Formula, Space group, System, Method, Remark, Result, measured
scandium zinc cadmium silicide Sc₆Zn₄CdSi, "Cmmm, No. 65", -, PET-MAD-S 1.6 (machine-learned potential), -, volume 18.9 Å³ per atom, -
scandium zirconium arsenide ScZr₂As, "Cmcm, No. 63", -, LDA, -, density of states within about 0.2 eV of the Fermi level 1.026 states/eV per atom, -
potassium indium titanium chloride KIn₂TiCl₆, "R3, No. 146", -, HSE12s, -, calculated band gap 0.00 eV, -
beryllium mercury sulfide Be₃HgS₄, "P-43m, No. 215", -, PET-OMAD-S (machine-learned potential), without LO-TO splitting, highest zone-center phonon 561 cm⁻¹, -
AgGaSO, "Pc, No. 7", "P1 ordering, 50% unlike pairs", r²SCAN+D4, doubtful: it includes the strain energy of another functional's geometry, energy relative to the I212121 order 17.36 meV/atom, -
C₁₄H₄S₁₂, "P-1, No. 2", (010) plane strained biaxially by -1.2%, HSE06+D3(BJ), -, electron effective mass 2.40 electron masses, -
molybdenum platinum silicide MoPt₃Si₅, "P3m1, No. 156", -, PET-OMat-S (machine-learned potential), -, volume 16.6 Å³ per atom, -
Mn-Au-Mg compound MnAu₃Mg, "P2₁/m, No. 11", -, SevenNet-0 (machine-learned potential), -, lowest optical phonon at the zone centre (negative if imaginary) 31.90 cm⁻¹, -
VSiC₂, "P3m1, No. 156", -1% axial strain in the [11-20] direction, OFR2, -, calculated band gap 0.00 eV, -
Au-In-Bi compound Au₂In₂Bi, "P-3m1, No. 164", -, PET-OMAD-S (machine-learned potential), -, formation energy -0.13 eV per atom, -
Sr-Co-Mg-Ga compound SrCoMgGa₂, "P4/mmm, No. 123", -, LDA, -, volume 19.6 Å³ per atom, -
lead mercury sulfide PbHg₄S₅, "I4/mmm, No. 139", at a pressure of 2 GPa, GAM, -, volume 23.6 Å³ per atom, -
Fe-Pt-Mn-Ni compound Fe₂Pt₂MnNi₂, "C2/m, No. 12", -, PET-OMat-S (machine-learned potential), without LO-TO splitting, highest zone-center phonon 259 cm⁻¹, -
hexagonal LiO, P63/mmc, started as P63/mmc, r²SCAN, -, formation energy -1.60 eV per atom, formation enthalpy = -640 kJ/mol for Li2O2
Mn-Co-In compound MnCo₂In, "Fm-3m, No. 225", with the lattice vectors of MnCo₂Al, PBEsol+SOC, -, magnetic moment 1.04 μB per atom, -
TiWCSi, "R3m, No. 160", (0001) plane strained biaxially by +1.2%, MGGAC, -, density of states within about 0.2 eV of the Fermi level 0.624 states/eV per atom; mean Fermi velocity 3.740 10⁵ m/s, -